* Al₂Cu₃ (100) (space group C2/m), thickness t = 3.5 Å: DFT (PBEsol) average nearest-neighbor distance 2.495 Å, extent of the slab's atomic coordinates along the surface normal 2.360 Å, shortest interatomic distance d_min 2.485 Å
* GeSb₂S₂Te₂ (space group R3m): r²SCAN+rVV10 enthalpy of formation -0.1 eV atom⁻¹